Simulation summary

Ag2Cu3F8 (space group C2/m); r2SCAN (remark: doubtful); orientationally averaged effective hole mass (harmonic average) 2.129 m₀
orthorhombic strontium yttrate (SrY2O4) (space group Cmcm); LDA (remark: doubtful); orientationally averaged effective hole mass (harmonic average) 1.374 m₀
monoclinic AuClCsF2 (space group C2/m); r2SCAN (remark: doubtful); orientationally averaged effective hole mass (harmonic average) 4.270 m₀
CsKMgSnS4 (space group I222); GAM; orientationally averaged effective hole mass (harmonic average) 0.996 m₀; maximum zone-centre vibrational frequency of the computational cell 352.1 1/cm; energy of mixing ΔE_mix (reference states: Cs2MgSnS4 and K2MgSnS4, both in space group I-42m) 8.647 meV atom⁻¹
Sc4HfTiO10 (space group Amm2); r2SCAN; orientationally averaged effective hole mass (harmonic average) 1.511 m₀; energy of mixing ΔE_mix (reference states: Sc2TiO5 and Sc2HfO5, both in space group Cmcm) 1.812 meV atom⁻¹
tetragonal BNaO4Ti (space group I-4); PBEsol (remark: doubtful); orientationally averaged effective hole mass (harmonic average) 3.352 m₀
KSnFBr2 (space group P21/m); LDA; orientationally averaged effective hole mass (harmonic average) 1.000 m₀
monoclinic Bi2O2Sr2Te3 (space group C2/m); PBEsol (remark: doubtful); orientationally averaged effective hole mass (harmonic average) 0.384 m₀
tetragonal KNaO4RbRe (space group I-4); PBEsol (remark: doubtful); orientationally averaged effective hole mass (harmonic average) 5.883 m₀
triclinic Mg2O7Ta2 (space group P-1); r2SCAN (remark: doubtful); orientationally averaged effective hole mass (harmonic average) 2.408 m₀
monoclinic As2Au2Cs3Na (space group Pm); PBEsol; orientationally averaged effective hole mass (harmonic average) 1.040 m₀
orthorhombic Ga3In2P5 (space group Imm2); r2SCAN; orientationally averaged effective hole mass (harmonic average) 0.244 m₀
monoclinic IrSeSn (space group P2_1/c); LDA; orientationally averaged effective hole mass (harmonic average) 0.342 m₀
Na2ZnPH (space group P21/m); LDA (remark: doubtful); orientationally averaged effective hole mass (harmonic average) 0.420 m₀
Pb4TeSO10 (space group Cm); r2SCAN; orientationally averaged effective hole mass (harmonic average) 1.726 m₀; maximum zone-centre vibrational frequency of the computational cell 1055 1/cm; energy of mixing ΔE_mix (reference states: Pb2SO5 and Pb2TeO5, both in space group C2/m) 13.15 meV atom⁻¹
monoclinic BeCd2MgTe4 (space group Cm); r2SCAN+rVV10; orientationally averaged effective hole mass (harmonic average) 0.309 m₀
monoclinic Al6P5Sb (space group C2); HISS (remark: doubtful); orientationally averaged effective hole mass (harmonic average) 0.349 m₀
NaTaOCl4 (space group C2/m), sheet, 2 layers; optB88-vdW (remark: doubtful: the cells may differ in a second way, such as a distortion that only some of them made, so their differences needn't come from the stated change); orientationally averaged effective hole mass (harmonic average) 2.844 m₀
Mg5S3Te2 (space group Immm); PBEsol (remark: doubtful: the gap is so narrow that the bands may be inverted); orientationally averaged effective hole mass (harmonic average) 0.373 m₀
orthorhombic InSbTe3 (space group Pnma), 2D sheet, 1L nanosheet; r2SCAN+D3(BJ); orientationally averaged effective hole mass (harmonic average) 0.353 m₀
orthorhombic lead monoxide (PbO) (space group Pnma), 2D sheet, 1L nanosheet; vdW-DF (remark: doubtful); orientationally averaged effective hole mass (harmonic average) 0.525 m₀
tetragonal LaLi4O8Sb3 (space group I4mm); r2SCAN; orientationally averaged effective hole mass (harmonic average) 0.383 m₀
rhombohedral Ag2Cl6Te (space group R-3), 2D sheet, 2-layer; PBEsol+D3(BJ); orientationally averaged effective hole mass (harmonic average) 2.128 m₀
monoclinic AsCa2NZn (space group P2_1/m); r2SCAN; orientationally averaged effective hole mass (harmonic average) 0.246 m₀
monoclinic Cs2Rh2S3Se (space group Cm); r2SCAN (remark: doubtful); orientationally averaged effective hole mass (harmonic average) 1.016 m₀
Nb2CoIrPb2 (space group P-4m2); EV93 (remark: doubtful); orientationally averaged effective hole mass (harmonic average) 0.417 m₀
trigonal InSiTe3 (space group P-31m); GAM; orientationally averaged effective hole mass (harmonic average) 0.423 m₀
orthorhombic Al5As3P2 (space group Imm2); r2SCAN+D3(BJ); orientationally averaged effective hole mass (harmonic average) 0.408 m₀
rhombohedral Bi2CaO4 (space group R-3m); mBEEF; orientationally averaged effective hole mass (harmonic average) 1.366 m₀
tetragonal Ga2SiTe (space group I-42d); MS-PBEl; orientationally averaged effective hole mass (harmonic average) 0.154 m₀
rhombohedral BaF12Mn2Sr (space group R-3m); LDA (remark: doubtful); orientationally averaged effective hole mass (harmonic average) 5.757 m₀
monoclinic cobalt trichloride (CoCl3) (space group C2/m); LDA (remark: doubtful); orientationally averaged effective hole mass (harmonic average) 2.833 m₀